Calculated properties

the titanium molybdenum silicide TiMoSi [Ima2] was studied in PBE+rVV10L, where its electronic density of states near the Fermi level (within about 0.4 eV) equals 0.766 states/eV per atom. Within WC, a neutral Au vacancy in PdAu [R-3m] (under +0.8% of biaxial strain in the (0001) plane ({111} on the underlying cubic axes), 32-atom cell) is found to have an electronic density of states near the Fermi level (within about 0.4 eV) of 0.683 states/eV per atom. Within PBEsol, a neutral missing zinc atom (VZn) in intermetallic AuZn [P6_3/mmc] (32 atoms/cell) (remark: doubtful: the k-mesh, or the interpolation on it, may be too coarse) is found to have an electronic density of states near the Fermi level (within about 0.4 eV) of 0.268 states/eV per atom. Within optB88-vdW, a substitutional rhenium impurity at the molybdenum site (ReMo) in TaMoS3Se [P3m1] (1 out of 4) is found to have an electronic density of states near the Fermi level (within about 0.4 eV) of 0.458 states/eV per atom. A substitutional zinc impurity at the nickel site (ZnNi) in intermetallic MgLa2Ni2 [P4/mbm] (12.5% Zn doping) was studied in r2SCAN, where its electronic density of states near the Fermi level (within about 0.4 eV) equals 0.754 states/eV per atom. Within RPBE, Zr2InC MAX phase is found to have an electronic density of states near the Fermi level (within about 0.4 eV) of 0.328 states/eV per atom. A substitutional oxygen impurity at the nitrogen site (ON) (next to 6 Ti) in ordered Zr0.4Ti0.6N [R-3m] (20% O doping) was studied in r2SCAN+rVV10, where its electronic density of states near the Fermi level (within about 0.4 eV) equals 0.440 states/eV per atom. Within r2SCAN, A15 triniobium aluminide is found to have an electronic density of states near the Fermi level (within about 0.4 eV) of 1.226 states/eV per atom. A neutral niobium antisite on the hafnium site (NbHf) in hafnium niobium nitride HfNbN2 [Pmma] (32 atoms/cell) was studied in PBEsol, where its electronic density of states near the Fermi level (within about 0.4 eV) equals 0.375 states/eV per atom. A substitutional cadmium impurity at the gallium site (CdGa) (next to 4 Ga and 8 Ta) in intermetallic Ta2Ga3 [P4/m] (1 out of 18) was studied in LDA, where its electronic density of states near the Fermi level (within about 0.4 eV) equals 0.447 states/eV per atom. nickel diselenide [Pa-3] was studied in r2SCAN, where its electronic density of states near the Fermi level (within about 0.4 eV) equals 0.588 states/eV per atom. elemental selenium [Pbam] was studied in PBEsol+SOC, where its electronic density of states near the Fermi level (within about 0.4 eV) equals 0.499 states/eV per atom. A neutral Ti-on-Au antisite in B11 TiAu [P4/nmm] (32-atom cell) was studied in PBE, where its electronic density of states near the Fermi level (within about 0.4 eV) equals 0.786 states/eV per atom. Within PBE, a neutral missing sulfur atom (VS) (next to 1 Mo and 2 Re) in a sheet of molybdenum rhenium sulfide MoReS4 (36 atoms/cell) (remark: doubtful) is found to have an electronic density of states near the Fermi level (within about 0.4 eV) of 0.329 states/eV per atom. Within PBEsol, a substitutional nickel impurity at the copper site (NiCu) (site 5 of 6) in intermetallic Co4Cu3 [P3m1] (5.56% Ni doping) is found to have an electronic density of states near the Fermi level (within about 0.4 eV) of 0.828 states/eV per atom, a near-EF spin polarization of -50.32 %, a total spin magnetic moment of the cell of 37.62 μ_B and a largest atomic spin magnetic moment of 1.629 μ_B. Within PBE+D3, a substitutional antimony impurity at the germanium site (SbGe) in GeCu2O4 [Fddd] (1 out of 4) is found to have an electronic density of states near the Fermi level (within about 0.4 eV) of 0.479 states/eV per atom.